Computed values

crystal  symmetry  theory  result
Al2B5N4As3  R3m  SOGGA  density of electronic states g(E) within roughly 0.4 eV on either side of the Fermi level 0.125 states/eV per atom
C3Hf6N  C2  r2SCAN  avg. NN distance at the Hf site (4 neighbors) 2.277 angstrom